α-cristobalite SiO2(101) with 4.9 single silanols per nm², band of the Hf-Cl stretch of Cl bonded to Hf (the higher in wavenumber of 2 such; one mode per cell) at the reacting site after the step O-HfCl3* + N2H4 → O-HfCl2(NHNH2)* + HCl (earlier: HfCl4 binds at O-H and loses Cl as HCl), 1.6 nm² cell; PBEsol (remark: the product may have lower forms); mean bond distance of the stretching bonds 2.343 Å
(0001) surface of β-Si₃N₄ bearing 6.0 NH₂ and 6.0 NH per square nanometer, band of the Si-N stretch of NH2 bonded to Si (mixed with the motion of the slab's own bonds; 2 modes per cell) at the reacting site before the step N-H* + SiMe3(NMe2) → N-SiMe2(NMe2)* + CH4, slab model with a cell area of 1.5 nm²; PBEsol; mean bond distance of the stretching bonds 1.732 Å
hydroxylated α-Al2O3(0001), with 15.3 bridging OH per nm², band of the O-H stretch of OH bonded to two Al (the higher in wavenumber of 2 such; 2 modes per cell) at the reacting site before the step O-H* + Hf(MeCp)2Me(OMe) → O-Hf(MeCp)2(OMe)* + CH4, 1.4 nm² cell; r2SCAN+rVV10; mean bond distance of the stretching bonds 0.957 Å; longitudinal Cartesian force constant between the bonded atoms 51.1 eV/Å²
otherwise H-terminated Si(110), band of the Ge-Si stretch of SiH3 bonded to Ge (2 modes per cell) at the reacting site after the step Si2H6(g) → SiH3* + SiH3* (at two bonded surface atoms (bare Ge and bare Ge)), slab model with a cell area of 1.3 nm²; rev-vdW-DF2 (remark: the product may have lower forms); mean bond distance of the stretching bonds 2.411 Å
H-passivated Si₀.₅Ge₀.₅(100)-2×1 surface with one H atom per dimer atom, band of the antisymmetric C-H stretch of CH3 bonded to N (the lower in wavenumber of 2 such; 9 modes per cell) at the reacting site after the step Si-H* + Hf(NMe2)4 → Si-Hf(NMe2)3* + HNMe2, slab model with a cell area of 1.2 nm²; rev-vdW-DF2 (remark: one random arrangement of the alloy; the product may have lower forms); mean bond distance of the stretching bonds 1.110 Å
clean AlAs(110), band of the Al-As stretch of AsH bonded to Al and C (mixed with the motion of the slab's own bonds; one mode per cell) at the reacting site after the step AsH2C(CH3)3(g) → AsHC(CH3)3* + H* (at two bonded surface atoms (bare Al and bare As)), 1.4 nm² cell; rev-vdW-DF2 (remark: the product may have lower forms); mean bond distance of the stretching bonds 2.486 Å
(111)-oriented bixbyite In₂O₃ with a hydroxylated surface (bridging OH: 3.4 nm⁻²), band of the Hf-O stretch of OH bonded to Hf and In (mixed with the In-O stretch of OH bonded to Hf and In; skeletal bend at In bonded to six O; one mode per cell) at the reacting site after the step O-H* + HfCl4 → O-HfCl3* + HCl, slab model with a cell area of 1.8 nm²; PBEsol (remark: the product may have lower forms); mean bond distance of the stretching bonds 2.116 Å
AlN(101̄0) surface with each top-layer Al capped by one NH₂ and each top-layer N by one H, band of the N-H stretch of hydrogen-bonded NH bonded to Al and Hf (one mode per cell) at the reacting site after the step N-H* + HfCl4 → N-HfCl3* + HCl, slab model with a cell area of 0.9 nm²; PBEsol (remark: the product may have lower forms); mean bond distance of the stretching bonds 1.052 Å